Calculated properties

La2O(CN2)2 (space group Pm)
functional: r2SCAN+rVV10
computed least direct gap: 3.33 eV

monoclinic Y2O3 (space group C2/m)
functional: hybrid DFT (HSE06)
computed least direct gap: 5.82 eV
experiment: Y2O3 (Ia-3): band gap 5.8 eV

Cu3O2(ClO4)2 (space group R-3m)
functional: r2SCAN+rVV10
computed least direct gap: 1.14 eV

cesium tin iodide (CsSnI3) (space group R-3c)
functional: hybrid DFT (HSE06)
computed least direct gap: 0.82 eV